{"formula": "CdSn4Se5", "sg": "#79", "case": "neutral Cd antisite on the Se site (CdSe) (next to 2 Cd and 4 Sn), 30-atom host supercell", "xc": "vdW-DF3-opt2", "calculated HOMO-LUMO energy gap ΔEHL [eV]": 0.000}
{"formula": "Ba2Ag2Se3", "sg": "P-1", "case": "Ni substituting for Ag (site 2 of 2), 1 in 8", "xc": "DFT (PBEsol)", "calculated HOMO-LUMO energy gap ΔEHL [eV]": 0.000}
{"formula": "KNaTeBr6", "sg": "#149", "case": "neutral interstitial Br (Br_{i}), 27-atom host supercell", "xc": "HSE06+SOC", "calculated HOMO-LUMO energy gap ΔEHL [eV]": 1.900, "total spin magnetic moment of the cell [Bohr magnetons]": 0.987, "max. atomic spin moment ms [Bohr magnetons]": 0.432, "maximum magnitude of the site-projected orbital moment [Bohr magnetons]": 0.025}
{"formula": "MgMnF4", "sg": "P21/c", "case": "O substituting for F (next to 1 Mg and 2 Mn), 1 in 24", "xc": "DFT-LDA", "calculated HOMO-LUMO energy gap ΔEHL [eV]": 0.685}
{"formula": "magnesium tetraboride (MgB4)", "sg": "#62", "case": "Se at the Mg position (SeMg), 1/8 substitution", "xc": "DFT (PBEsol)", "calculated HOMO-LUMO energy gap ΔEHL [eV]": 0.000}
{"formula": "In6NP2As3", "sg": "#1", "case": "neutral P vacancy (VP) (site 2 of 2), 24-atom host supercell", "xc": "DFT (PBEsol)", "calculated HOMO-LUMO energy gap ΔEHL [eV]": 0.000}
{"formula": "Hg5ZnTe6", "sg": "#25", "case": "In at the Hg position (InHg) (site 1 of 3), 1/10 substitution", "xc": "DFT (r2SCAN)", "calculated HOMO-LUMO energy gap ΔEHL [eV]": 0.000}
{"formula": "Ga2Al3BAs6", "sg": "#8", "case": "neutral interstitial Al (Al_{i}), 72-atom host supercell", "xc": "DFT (PBEsol)", "calculated HOMO-LUMO energy gap ΔEHL [eV]": 0.183}
{"formula": "Pb4SSe3", "sg": "#25", "case": "In at the Pb position (InPb) (site 3 of 3), 12.5% In doping", "xc": "r2SCAN+rVV10", "calculated HOMO-LUMO energy gap ΔEHL [eV]": 0.000}
{"formula": "SrAuAs", "sg": "P63/mmc", "case": "neutral As vacancy, 24-atom cell", "xc": "hybrid DFT (HSE06)", "remark": "doubtful: the moment doesn't fit the electron count, so bands are partly filled on this k-mesh", "calculated HOMO-LUMO energy gap ΔEHL [eV]": 0.000, "total spin magnetic moment of the cell [Bohr magnetons]": 0.752, "max. atomic spin moment ms [Bohr magnetons]": 0.033}
{"formula": "Cu2ZnGeTe4", "sg": "I-42m", "case": "Hg substituting for Cu, 1 in 8", "xc": "hybrid DFT (HSE06)", "calculated HOMO-LUMO energy gap ΔEHL [eV]": 0.000}
{"formula": "SnGe3Si6", "sg": "#160", "case": "As at the Si position (AsSi) (site 6 of 6), 1/42 substitution", "xc": "BEEF-vdW", "calculated HOMO-LUMO energy gap ΔEHL [eV]": 0.000}
{"formula": "Sn8Ge2S9Se", "sg": "P1", "case": "neutral Sn-on-S antisite (site 5 of 9), 40-atom cell", "xc": "DFT (r2SCAN)", "calculated HOMO-LUMO energy gap ΔEHL [eV]": 0.000}
{"formula": "BeAgVO4", "sg": "#82", "case": "neutral interstitial Be (Be_{i}), 35-atom host supercell", "xc": "hybrid DFT (HSE06)", "calculated HOMO-LUMO energy gap ΔEHL [eV]": 2.375, "total spin magnetic moment of the cell [Bohr magnetons]": 2, "max. atomic spin moment ms [Bohr magnetons]": 0.970}
{"formula": "1T-platinum disulfide", "sg": "#164", "case": "Fe at the Pt position (FePt), 5.56% Fe doping", "xc": "rVV10", "remark": "doubtful: the moment doesn't fit the electron count, so bands are partly filled on this k-mesh", "calculated HOMO-LUMO energy gap ΔEHL [eV]": 0.000}
{"formula": "SiGe", "sg": "#146", "case": "neutral Ge antisite on the Si site (GeSi) (next to 2 Ge and 2 Si), 32-atom host supercell", "xc": "hybrid DFT (HSE06)", "calculated HOMO-LUMO energy gap ΔEHL [eV]": 0.067}
{"formula": "RaCoO6At", "sg": "#149", "case": "neutral O vacancy (VO), 27-atom host supercell", "xc": "hybrid DFT (HSE06)", "calculated HOMO-LUMO energy gap ΔEHL [eV]": 1.516}
{"formula": "HgPbO3", "sg": "#148", "case": "neutral Pb vacancy (VPb), 40-atom host supercell", "xc": "DFT (PBEsol)", "calculated HOMO-LUMO energy gap ΔEHL [eV]": 0.000}
{"formula": "RbZn4As3", "sg": "#123", "xc": "DFT (PBEsol)", "calculated HOMO-LUMO energy gap ΔEHL [eV]": 0.000}
{"formula": "NaTl3Br4", "sg": "#65", "case": "Te at the Br position (TeBr) (next to 2 Na and 4 Tl), 12.5% Te doping", "xc": "DSH", "calculated HOMO-LUMO energy gap ΔEHL [eV]": 0.000}
{"formula": "RuAl2", "sg": "#139", "case": "Ni at the Al position (NiAl), 1/18 substitution", "xc": "DFT (r2SCAN)", "calculated HOMO-LUMO energy gap ΔEHL [eV]": 0.000}
{"formula": "SbS", "sg": "#164", "xc": "PBEsol+D3(BJ)", "calculated HOMO-LUMO energy gap ΔEHL [eV]": 0.000}
{"formula": "wurtsalt ZnZrN2", "sg": "#156", "case": "Ge at the N position (GeN) (6-fold site), 1/18 substitution", "xc": "evGW@r2SCAN", "calculated HOMO-LUMO energy gap ΔEHL [eV]": 0.770}
{"formula": "NaCuMnSe2", "sg": "#8", "case": "neutral interstitial Se (Se_{i}), 30-atom host supercell", "xc": "DFT (PBEsol)", "calculated HOMO-LUMO energy gap ΔEHL [eV]": 0.190}